DFT results

Within r2SCAN, polar orthorhombic (Pca21) Hf0.5Zr0.5O2 with Si on 3.12% of the cation sites and Ce on 3.12% of the cation sites (stress-free, one quasi-random Hf15Zr15SiCeO64 cell, uniform polarization reversal with oxygen crossing the cation planes, through Pbcm) (remark: not checked against measurements) is found to have a ferroelectric switching barrier of 171.5 meV per formula unit, a reaction energy of polarization switching, E_final − E_initial, without dopant rearrangement of 3.7 meV per formula unit and a spontaneous polarisation along c, taken as half the switched charge of 73.9 μC/cm².
Hf0.5Zr0.5O2:Gd (Pca2₁, 12.5% cation-site substitution, 3.12% of O sites vacant for charge balance) ((111) film at 0% biaxial strain, one quasi-random Hf14Zr14Gd4O62 cell, lowest unconstrained path found for polarization reversal in 32 formula units) was studied in LDA (remark: not checked against measurements), where its ferroelectric switching barrier equals 56.5 meV per formula unit.